crystal; case; functional; aperture widening (mean in-plane retreat of the nearest N atoms from the guest) [angstrom]; aperture widening (mean in-plane retreat of the nearest H atoms from the guest) [angstrom]
one H2O molecule on free-standing monolayer h-BN with a triangular nine-atom hole (six B and three N) whose 9 rim atoms each carry one H; in its well within the opening; r²SCAN+rVV10; -0.01; 0.04